SnSi3C4 (Amm2), -1.6% uniaxial strain along [100] by r²SCAN => calculated energy gap 0.95 eV
YAl4BN6 (P3m1) by revPBE => calculated energy gap 2.78 eV
AlInN8Y6 (No. 12), -0.75% [100] uniaxial strain by r²SCAN => calculated energy gap 1.09 eV
In3Mg (No. 221) by LDA => lowest Γ-point phonon frequency excluding acoustic modes (imaginary reported as negative) 63.72 cm^-1
Al2As3Bi2Br3, sheet by rVV10 => calculated energy gap 0.88 eV
Ag2AuBi2 (No. 64), (100) biaxial strain, ε = +2.4% by r²SCAN (remark: doubtful) => near-Fermi-level density of states (DOS, window half-width ≈ 0.2 eV) 0.405 states/eV per atom
Sc2O2Se (I4/mmm) by LDA => formation energy -3.20 eV atom⁻¹
alpha-CsSnI3 (Pm-3m), +1.6% uniaxial strain along [001] by r²SCAN+SOC => energy relative to the unstrained structure 1.469 meV per atom, σ (uniaxial, tension positive) 0.587 GPa
Cd2PbS3 (No. 9), -3.6% [010] uniaxial strain by GGA-PBEsol => calculated energy gap 1.74 eV
VMoO5, sheet, -1% uniaxial strain in its plane, at right angles to a shortest lattice vector by r²SCAN => EA 5.50 eV
Mg5Se6Zn (No. 12) by HSE06@PBE => calculated energy gap 1.86 eV
Ni2OTe (No. 156), in the Mn2OTe lattice by GGA-PBE => near-Fermi-level density of states (DOS, window half-width ≈ 0.2 eV) 1.128 states/eV per atom, near-EF spin polarization -4.45 %
4H-zinc(II) sulfide by GW (G₀W₀@PBE) => calculated lowest direct bandgap 3.109 eV; vs experiment: band gap = 3.85 eV (4H)
rock-salt sodium fluoride (No. 225) by HSEsol+SOC => calculated energy gap 8.37 eV; vs experiment: band gap = 12.0 eV (NaCl structure, approximate value)
Co2Hf (No. 227), 9 GPa by PET-OMAD-S (machine-learned potential) (remark: without LO-TO splitting) => top zone-centre optical mode 359 cm^-1
Cr2MoS8W (No. 156) by GGA-PBE (remark: doubtful) => calculated energy gap 0.19 eV